r2SCAN gives LaYMg6 [P-6m2] a real part of the dielectric function at 633 nm of -11 and an ε_2 at 633 nm of 20.
r2SCAN predicts that LaMg2AgAu4 [R-3m] has a real part of the dielectric function at 633 nm of -14 and an ε_2 at 633 nm of 24.
r2SCAN predicts that Y8Zn2In [C2/m] has a real part of the dielectric function at 633 nm of -1.7 and an ε_2 at 633 nm of 20.
r2SCAN gives Mn5Ga2Si [I4/mmm, No. 139] a real part of the dielectric function at 633 nm of 5.2 and an ε_2 at 633 nm of 21.
r2SCAN gives MgHf2Rh4Sn [R-3m] a real part of the dielectric function at 633 nm of 2.5 and an ε_2 at 633 nm of 15.
r2SCAN+rVV10 gives Y3InTe [P21/m, No. 11] a real part of the dielectric function at 633 nm of 0.69 and an ε_2 at 633 nm of 12.
r2SCAN predicts that Sc6Ni5Cu [Cmmm, No. 65] has a real part of the dielectric function at 633 nm of -0.77 and an ε_2 at 633 nm of 6.8.
r2SCAN predicts that Ti4C [R-3m, No. 166] has a real part of the dielectric function at 633 nm of 2.9 and an ε_2 at 633 nm of 15.
r2SCAN gives Mg4In15Sn [P4/mmm, No. 123] a real part of the dielectric function at 633 nm of -42 and an ε_2 at 633 nm of 14.
r2SCAN predicts that Mg2IrCu3 [R-3m, No. 166] has a real part of the dielectric function at 633 nm of -3.8 and an ε_2 at 633 nm of 25.
r2SCAN predicts that HfCu6Si2 [P4/mmm] has a real part of the dielectric function at 633 nm of -5.3 and an ε_2 at 633 nm of 11.
r2SCAN predicts that Mg4Pt2In5 [P2/m] has a real part of the dielectric function at 633 nm of -27 and an ε_2 at 633 nm of 20.
r2SCAN gives Sc6P3TeS2 [C2/m, No. 12] a real part of the dielectric function at 633 nm of 5.6 and an ε_2 at 633 nm of 5.7.
r2SCAN predicts that Sr5Pt2In [I4/mcm] has a real part of the dielectric function at 633 nm of -1.9 and an ε_2 at 633 nm of 14.
r2SCAN predicts that LaAg6In6 [Immm] has a real part of the dielectric function at 633 nm of -16 and an ε_2 at 633 nm of 24.
r2SCAN predicts that Ti6NiS2 [P-62m, No. 189] has a real part of the dielectric function at 633 nm of -2.4 and an ε_2 at 633 nm of 26.